Calculated properties

Compound  Symmetry  System  Functional  Volume [Å³ per atom]
Mg2Zn3S4Te  R3m  -  HSE  22.8
tetragonal LaScPt<sub>2</sub>Zn  #119  under biaxial strain of -3% in the (001) plane  GGA-PBEsol  19.7